DFT results

crystal	space group	system	functional	remark	result
TaP	I4_1md	freestanding 1.14 nm (001) film, asymmetric slab of 8 atomic layers, Ta-terminated top surface	PBEsol + non-self-consistent spin-orbit coupling on rescaled r2SCAN geometries	functionals differ widely on its moments	density of states at the Fermi level 0.679 states/(eV atom)
NiSi2	Fm-3m	phosphorus atoms randomly occupying silicon lattice sites, 5.8 defects per 100 lattice sites, i.e. 9% of the Si sublattice	PBEsol	-	density of states at the Fermi level 0.32 states/(eV atom)
RuAl	Pm-3m	randomly distributed Ru vacancies, 2.8 defects per 100 lattice sites, i.e. 6% of the Ru sublattice	PBEsol	-	density of states at the Fermi level 0.79 states/(eV atom)
Re2Al	I4/mmm	atomic site-swapping disorder, chemical long-range order -0.01 on a scale from 0 for random to 1 for ordered	PBEsol	a cell changed shape, which a film might not allow	density of states at the Fermi level 0.56 states/(eV atom); energy above the perfect crystal 0.251 eV/atom
NiSi	Pnma	freestanding 2.34 nm (010) film, 14 monolayers	RPBE on rescaled r2SCAN geometries	-	density of states at the Fermi level 0.312 states/(eV atom)
TiSi2	Fddd	titanium atoms randomly occupying silicon lattice sites, 2.9 defects per 100 lattice sites, i.e. 4% of the Si sublattice	LDA on PBEsol geometries	-	density of states at the Fermi level 0.46 states/(eV atom)
Co	P6_3/mmc	freestanding 0.99 nm (0001) film, 5 monolayers	PBEsol	a lower magnetic state may have been missed	density of states at the Fermi level 1.09 states/(eV atom)
TiSi	Pnma	atomic site-swapping disorder, chemical long-range order 0.75 on a scale from 0 for random to 1 for ordered	PBEsol	run without spin, though such a defect may be magnetic; the lattice partly rebuilt itself on relaxing; a cell changed shape, which a film might not allow	density of states at the Fermi level 0.62 states/(eV atom); energy above the perfect crystal 0.285 eV/atom
CoSi2	Fm-3m	freestanding 3.07 nm (111) film, slab of 30 atomic layers cleaved to leave Si 0.77 Å above the underlying Co plane on each face, upper face carrying an ordered array of 8.2 F adatoms per nm²	RPBE on rescaled r2SCAN geometries	-	density of states at the Fermi level (per atom of the conductor) 0.386 states/(eV atom)
TaN	P-6m2	freestanding 0.72 nm (0001) film, 5-atomic-layer slab, Ta termination on both surfaces, ordered O overlayer adsorbed on the upper one at a coverage of 6.7 atoms/nm²	PBEsol on rescaled r2SCAN geometries	a slightly lower magnetic state may exist	density of states at the Fermi level (per atom of the conductor) 0.509 states/(eV atom)
IrAl	Pm-3m	freestanding 3.03 nm (111) film, 35-atomic-layer slab with two Al-terminated surfaces	PBEsol on rescaled r2SCAN geometries	-	density of states at the Fermi level 0.188 states/(eV atom)
TiAl	P4/mmm	aluminum atoms randomly occupying titanium lattice sites, 11.8 defects per 100 lattice sites, i.e. 24% of the Ti sublattice	LDA on PBEsol geometries	-	density of states at the Fermi level 0.64 states/(eV atom)
Au	Fm-3m	freestanding 3.1 nm (111) film, 13 monolayers	PBEsol + non-self-consistent spin-orbit coupling on rescaled r2SCAN geometries	-	density of states at the Fermi level 0.314 states/(eV atom)
Ir80B20 in the amorphous state	-	generated by melt quenching	LDA on PBEsol geometries	a learned potential made the glass	density of states at the Fermi level 0.88 states/(eV atom)
WC	P-6m2	free-standing 0.85 nm diameter [2-1-10] nanowire, 16 atoms per repeat, as W8C8	r²SCAN	magnetic here, unlike the bulk, perhaps spuriously; functionals differ widely on its moments; its moments gain little, and may vanish with more k-points; another spin state competes	density of states at the Fermi level 0.296 states/(eV atom)
Al	Fm-3m	freestanding [100]-oriented nanowire, 0.55 nm in diameter,, 6-atom repeat unit	RPBE on rescaled r2SCAN geometries	partly reconstructed from the ideal cut	density of states at the Fermi level 0.364 states/(eV atom)